First-principles data

- fcc Rh(001)/F/fcc Rh(001) junction with 6.9 F atoms per nm², stacking from bottom to top, close-packed rows parallel: r2SCAN meta-GGA (remark: an idealized interface) mean Bader charge of the interlayer's F atoms -0.61 e, shortest F-Rh distance 2.01 Å